Simulation summary

## NiPd6TlH2 (P4/mmm)
DFT-PBEsol results
volumetric mass density: 12.08 g/cm^3
decomposition energy (negative if stable): 53 meV per atom
DOS(E<sub>F</sub>): 0.89 per eV per atom

## Li5N (C2/c)
DFT (r2SCAN) results
volumetric mass density: 0.83 g/cm^3
decomposition energy (negative if stable): 38 meV per atom
cohesive energy of the solid: 2.37 eV/atom
DOS(E<sub>F</sub>): 0.28 per eV per atom

## rock-salt MgSe (Fm-3m)
r²SCAN+rVV10 results
volumetric mass density: 4.23 g/cm^3
decomposition energy (negative if stable): -720 meV per atom
cohesive energy of the solid: 3.73 eV/atom
experimental value: density 4.2 g/cm³ (rock salt); MgSe (phase not stated): cohesive energy 662 kJ/mol (heats of formation)

## CuFeO2 (I41cd)
r²SCAN+U results
volumetric mass density: 4.17 g/cm^3
decomposition energy (negative if stable): 194 meV per atom
experimental value: CuFeO2 (delafossite, R-3m): density 5.41 g/cm³ (natural mineral)

## Fe2 Ga1 In3 O9 (Cmcm, orthorhombic)
r²SCAN+U results
volumetric mass density: 6.33 g/cm^3
decomposition energy (negative if stable): 9 meV per atom

## YBi2SbTe6 (P21/m)
r²SCAN+rVV10 results
volumetric mass density: 6.68 g/cm^3
decomposition energy (negative if stable): 13 meV per atom
cohesive energy of the solid: 3.30 eV/atom

## Ca1 F2 P2 Pt3 (C2/m, monoclinic)
DFT (r2SCAN) results
volumetric mass density: 9.73 g/cm^3
decomposition energy (negative if stable): 101 meV per atom
cohesive energy of the solid: 5.29 eV/atom
DOS(E<sub>F</sub>): 0.21 per eV per atom

## Cu6 In1 P3 (P3m1, trigonal)
r²SCAN+rVV10 results
volumetric mass density: 6.51 g/cm^3
decomposition energy (negative if stable): 73 meV per atom
cohesive energy of the solid: 3.88 eV/atom
DOS(E<sub>F</sub>): 0.24 per eV per atom

## Hf1 Sc2 Si1 (I4<sub>1</sub>, tetragonal)
DFT (r2SCAN) results
volumetric mass density: 5.91 g/cm^3
decomposition energy (negative if stable): 54 meV per atom
cohesive energy of the solid: 5.28 eV/atom
DOS(E<sub>F</sub>): 0.77 per eV per atom

## Ge3 Te6 Tm2 (C2, monoclinic)
r²SCAN+rVV10 results
volumetric mass density: 6.58 g/cm^3

## Al2 O6 Si1 Zn1 (Cmcm, orthorhombic)
DFT (r2SCAN) results
volumetric mass density: 4.30 g/cm^3
decomposition energy (negative if stable): 28 meV per atom
cohesive energy of the solid: 5.94 eV/atom

## Ir1 Mg1 Rh2 Y1 Zn1 (Cm, monoclinic)
DFT (r2SCAN) results
volumetric mass density: 9.53 g/cm^3
decomposition energy (negative if stable): 69 meV per atom
cohesive energy of the solid: 4.80 eV/atom
DOS(E<sub>F</sub>): 0.84 per eV per atom

## Mo3 N5 Si1 Sn1 (P-31m, trigonal)
r²SCAN+rVV10 results
volumetric mass density: 6.84 g/cm^3
decomposition energy (negative if stable): 150 meV per atom
cohesive energy of the solid: 5.65 eV/atom
DOS(E<sub>F</sub>): 0.10 per eV per atom

## Cu1 F6 Pd2 (P2<sub>1</sub>/c, monoclinic)
DFT (r2SCAN) results
volumetric mass density: 5.49 g/cm^3
decomposition energy (negative if stable): 10 meV per atom
cohesive energy of the solid: 3.47 eV/atom

## F2 Mn1 (P-31m, trigonal)
r²SCAN+U results
volumetric mass density: 3.99 g/cm^3
experimental value: F2 Mn1 (P42/mnm): density 3.891 g/cm³ (298 K)

## Mn5 Sn3 Zr2 (P3m1, trigonal)
DFT (r2SCAN) results
volumetric mass density: 7.30 g/cm^3
decomposition energy (negative if stable): 119 meV per atom
cohesive energy of the solid: 3.89 eV/atom
DOS(E<sub>F</sub>): 0.59 per eV per atom